compound & system & method & remark & nuclear quadrupole coupling constant C_Q of ²H [MHz] & η (EFG) \\
\hline
amorphous In-Ga oxide (In:Ga = 1:1) & H atom (neighbours Ga at 1.61 Å (which has 3 O), In at 2.14 Å (5 O); nearest O at 2.39 and 2.48 Å) at an O vacancy holding one H (charge -1; as H on metal; the missing O was bonded to 3 In and 1 Ga; nearest metals Ga at 1.9 Å, In at 2.4 Å, In at 2.6 Å, In at 2.7 Å and In at 3.1 Å) & r2SCAN & such values missed their lab check, which had only other elements; a learned potential made the glass; it may ionize in a larger cell; metals trap two of the electrons, and in HSE06 such forms are almost never as stable as charge +1; includes a lasting rearrangement of the glass & 0.062 & 0.46 \\
amorphous In-Ga oxide (In:Ga = 2:1) & H atom (neighbours In at 1.85 Å (which has 5 O), In at 1.92 Å (5 O); nearest O at 2.82 and 2.83 Å) at an O vacancy holding one H (charge -1; as H on metal; the missing O was bonded to 2 In and 1 Ga; nearest metals In at 1.9 Å, In at 2.0 Å, Ga at 2.8 Å, In at 3.4 Å and In at 3.4 Å) & LAK on r2SCAN geometries & such values missed their lab check, which had only other elements; a learned potential made the glass; it may ionize in a larger cell; metals trap two of the electrons, and in HSE06 such forms are almost never as stable as charge +1; includes a lasting rearrangement of the glass & 0.069 & 0.11 \\
reduced-density amorphous InGaZnO4 (ρ = 5.24 g cm⁻³) & H atom (neighbours Zn at 1.53 Å (which has 3 O), In at 2.39 Å (6 O); nearest O at 2.49 and 2.52 Å) at an O vacancy with one H 4.2 Å away (charge -1; as H on metal; the missing O was bonded to 2 In and 1 Zn; the metals nearest to the vacant site are In at 1.6 Å, In at 1.8 Å, Zn at 2.2 Å, Zn at 2.6 Å and In at 3.4 Å) & r2SCAN & such values missed their lab check, which had only other elements; a learned potential made the glass; metals trap two of the electrons, and in HSE06 such forms are almost never as stable as charge +1 & 0.076 & 0.12 \\